DFT results

Formula  System  Theory  Average bond length of Ge [Å]  Average bond length of Hf [Å]  Average bond length of Zr [Å]
(Ge, Ti)-codoped t-Hf0.5Zr0.5O2 (P42/nmc) with dopants on 6.25% and 6.25% of cation sites, respectively  fully relaxed, single Hf14Zr14Ge2Ti2O64 SQS  r²SCAN+rVV10  1.788  2.126  2.133